First-principles data

[r²SCAN] MoNi2Si2 in P4/mbm, (100) surface, 10.1 Å film: vacuum work function = 5.2 eV
[PBEsol] monoclinic Ba4PoI4(110) slab in C2/m, film 9.2 angstroms in thickness: vacuum work function = 2.5 eV
[r²SCAN] monoclinic La2PdAl2(110) slab in C2/m, film 8.4 angstroms in thickness: vacuum work function = 3.3 eV
[WC] tetragonal MgSc4Zr(101) slab in P4/mmm, film 12.4 angstroms in thickness: vacuum work function = 2.6 eV
[HSE12s] tetragonal TiNi4Al5(110) slab in P4/mmm, film 8.0 angstroms in thickness: vacuum work function = 4.6 eV
[SG4] Sc2Pd2Ge in C2/c, (110) surface, 9.5 Å film: vacuum work function = 3.0 eV
[HISS] Hf3Ti2N5 in I4/mmm, (001) surface, 11.0 Å film: vacuum work function = 2.0 eV
[HSE03] IrCoCuAl, slab cut parallel to the (110) plane, about 8 Å thick, with gallium in place of the outermost aluminum (remark: doubtful): vacuum work function = 4.7 eV